{"formula": "InSe (0001) [P63/mmc] grown on KErTe2 (0001)", "xc": "r2SCAN+rVV10", "interfacial work of separation [J/m²]": 0.233, "shortest interfacial contact distance [Å]": 3.22, "interfacial dipole shift [eV]": 2.14}
{"formula": "AgYTe2 (001) grown on ZrGeO4 (001)", "xc": "r2SCAN+rVV10", "interfacial work of separation [J/m²]": 0.596, "shortest interfacial contact distance [Å]": 2.37, "interfacial dipole shift [eV]": 0.264}
{"formula": "CuAl2 (110) grown on ZrN (100)", "xc": "r2SCAN+rVV10", "interfacial work of separation [J/m²]": 1.77, "shortest interfacial contact distance [Å]": 2.01, "work function of the film minus that of the substrate [eV]": 2.16}
{"formula": "orthorhombic SrZrO3 (001) grown on BaZnF4 (010)", "xc": "r2SCAN+rVV10", "interfacial work of separation [J/m²]": 1.01, "shortest interfacial contact distance [Å]": 2.42, "interfacial dipole shift [eV]": -0.206}
{"formula": "FeSe2 (101) grown on BaSnO3 (110), lattice match 2", "xc": "r2SCAN+rVV10", "interfacial work of separation [J/m²]": 1.25, "shortest interfacial contact distance [Å]": 1.95, "interfacial dipole shift [eV]": 0.110}
{"formula": "InTe (110) grown on Cu (110), lattice match 4", "xc": "r2SCAN+rVV10", "interfacial work of separation [J/m²]": 1.62, "shortest interfacial contact distance [Å]": 2.51, "work function of the film minus that of the substrate [eV]": -0.0883}
{"formula": "PaN (100) grown on FePt (001)", "xc": "r2SCAN+rVV10", "interfacial work of separation [J/m²]": 3.64, "shortest interfacial contact distance [Å]": 2.66, "work function of the film minus that of the substrate [eV]": -2.40}
{"formula": "TlBr (110) grown on hexagonal MoTe2 (0001)", "xc": "r2SCAN+rVV10", "interfacial work of separation [J/m²]": 0.316, "shortest interfacial contact distance [Å]": 3.64, "interfacial dipole shift [eV]": 0.170}
{"formula": "Co2Si (100) grown on Ti3Ge (100)", "xc": "r2SCAN+rVV10", "interfacial work of separation [J/m²]": 5.14, "shortest interfacial contact distance [Å]": 2.17, "work function of the film minus that of the substrate [eV]": 0.130}
{"formula": "Cr2O3 (0001) grown on hexagonal CuI (0001)A", "xc": "r2SCAN+rVV10", "interfacial work of separation [J/m²]": 0.695, "shortest interfacial contact distance [Å]": 2.04, "interfacial dipole shift [eV]": -0.937}
{"formula": "Pm-3m BaZrO3(110) on F-43m GaSb(110)", "xc": "r2SCAN+rVV10", "interfacial work of separation [J/m²]": 1.21, "shortest interfacial contact distance [Å]": 1.93, "interfacial dipole shift [eV]": -1.84}
{"formula": "Fm-3m Ir(110) on Pnma YScO3(100)", "xc": "r2SCAN+rVV10", "remark": "this method failed a lab check: work of separation", "interfacial work of separation [J/m²]": 2.15}
{"formula": "Na (100) grown on Cu3Au (100)", "xc": "r2SCAN+rVV10", "interfacial work of separation [J/m²]": 1.35, "shortest interfacial contact distance [Å]": 2.74, "work function of the film minus that of the substrate [eV]": -2.25}
{"formula": "Ta (110) grown on BiScO3 (010)", "xc": "r2SCAN+rVV10", "remark": "this method failed a lab check: work of separation", "interfacial work of separation [J/m²]": 3.79}
{"formula": "Pa-3 SrN2O6(100) on I-4 Cu2ZnSnS4(001)", "xc": "r2SCAN+rVV10", "interfacial work of separation [J/m²]": 0.312, "shortest interfacial contact distance [Å]": 2.08, "interfacial dipole shift [eV]": -0.282}
{"formula": "Cu (111) grown on ZrSe2 (0001)", "xc": "r2SCAN+rVV10", "remark": "this method failed a lab check: work of separation", "interfacial work of separation [J/m²]": 1.04}
{"formula": "MoB2 (01-12) grown on AlSb (110)", "xc": "r2SCAN+rVV10", "remark": "this method failed a lab check: work of separation", "interfacial work of separation [J/m²]": 2.07}
{"formula": "Ta2Ni (110) grown on Cu3Al (001)", "xc": "r2SCAN+rVV10", "interfacial work of separation [J/m²]": 4.60, "shortest interfacial contact distance [Å]": 2.59, "work function of the film minus that of the substrate [eV]": -0.637}
{"formula": "MnPt (110) grown on Na2Se (111)", "xc": "r2SCAN+rVV10", "remark": "this method failed a lab check: work of separation", "interfacial work of separation [J/m²]": 0.720}
{"formula": "Na3AgO2 (112) grown on Ge (110)", "xc": "r2SCAN+rVV10", "interfacial work of separation [J/m²]": 1.32, "shortest interfacial contact distance [Å]": 1.81, "interfacial dipole shift [eV]": -2.20}
{"formula": "BeTe (110) grown on monoclinic Ga2O3 (100)", "xc": "r2SCAN+rVV10", "interfacial work of separation [J/m²]": 0.478, "shortest interfacial contact distance [Å]": 1.59, "interfacial dipole shift [eV]": 0.934}
{"formula": "TiSi2 (010) [Cmcm] grown on BaMg2Bi2 (0001)", "xc": "r2SCAN+rVV10", "remark": "this method failed a lab check: work of separation", "interfacial work of separation [J/m²]": 1.32}
{"formula": "RbIO3 (11-20) grown on Sr2Ta2O7 (010)", "xc": "r2SCAN+rVV10", "interfacial work of separation [J/m²]": 0.567, "shortest interfacial contact distance [Å]": 2.44, "interfacial dipole shift [eV]": 0.00378}
{"formula": "AuSn (10-11) grown on V3S (110)", "xc": "r2SCAN+rVV10", "interfacial work of separation [J/m²]": 2.45, "shortest interfacial contact distance [Å]": 2.62, "work function of the film minus that of the substrate [eV]": 1.06}